{"formula": "ordered FeTe₀.₅Se₀.₅S", "sg": "No. 6", "xc": "r²SCAN+rVV10", "density of states N(E) averaged over approximately EF ± 0.4 eV [states/eV per atom]": 0.323}
{"formula": "Al₇As₂Sb₅", "sg": "No. 1", "case": "neutral vacancy on the Sb sublattice (site 4 of 5), 42-atom cell", "xc": "DFT-HSE06", "remark": "doubtful", "net spin magnetization integrated over the cell [Bohr magnetons]": 0.500, "maximum spin magnetic moment on a single atom [Bohr magnetons]": 0.033}
{"formula": "Ga6SbAs5", "sg": "P31m", "case": "(10-10) surface, 18.2 Å film", "xc": "HSE06@PBE", "electron affinity [eV]": 3.76}
{"formula": "Ti₂Ta", "sg": "No. 191", "case": "(10-11)-oriented surface, 9.1 Å film", "xc": "DFT-HSE06", "remark": "doubtful: a label or description may not fit the structure that was computed", "workfunction [eV]": 4.55}
{"formula": "PdAu₃In", "sg": "No. 63", "case": "(010)-oriented surface, 10.7 Å film", "xc": "DFT-PBEsol", "E_surf [J/m^2]": 1.17}
{"formula": "Ru4Rh3", "sg": "P63/m", "case": "neutral Rh-on-Ru antisite (next to 5 Rh and 7 Ru), 28-atom cell, Ru-rich", "xc": "DFT-PBEsol", "formation energy [eV]": 0.10}
{"formula": "TiTaNb₂C₃", "sg": "No. 160", "case": "(11-20)-oriented surface, 7.8 Å film", "xc": "rMS-RPBEl", "remark": "doubtful: it includes the strain energy of another functional's geometry", "E_surf [J/m^2]": 3.26}
{"formula": "Rb₂CaMgSb₂", "sg": "No. 115", "xc": "evGW@r²SCAN", "calculated largest energy gap near the Fermi level [eV]": 2.111, "calculated E_LUMO − E_HOMO [eV]": 2.111}
{"formula": "SrZrPt₂", "case": "(110)-cut slab, about 10 Å thick (on the ordered crystal's own axes)", "xc": "DFT-r2SCAN", "workfunction [eV]": 2.96}
{"formula": "MnSnSb₂O₈", "sg": "No. 65", "xc": "PBEsol+DMFT", "remark": "not the ground state", "maximum long-time d-shell magnetic moment in the paramagnetic phase [Bohr magnetons]": 4.806, "largest instantaneous d-shell magnetic moment [Bohr magnetons]": 4.826}
{"formula": "Mg₄SnSeS₂Te₂", "sg": "No. 6", "xc": "WC", "remark": "doubtful: it includes the strain energy of another functional's geometry", "formation energy from the elements [eV atom⁻¹]": -0.97}
{"formula": "VMo2", "sg": "Cmcm", "xc": "OFR2", "remark": "doubtful: it includes the strain energy of another functional's geometry", "formation energy from the elements [eV atom⁻¹]": -0.12}